Formula	Symmetry	Theory	Free-carrier plasma frequency ω$_{p}$ [eV]
CaMgBiAs	I4/mmm, #139	r2SCAN+rVV10, from the optical spectrum	4.07
linzhiite (FeSi$_{2}$)	-	r2SCAN, from the optical spectrum	2.76
SrGa4	I4/mmm	r2SCAN, from the optical spectrum	4.84
YNiSb$_{2}$	P4/nmm, #129	r2SCAN+rVV10, from the optical spectrum	4.28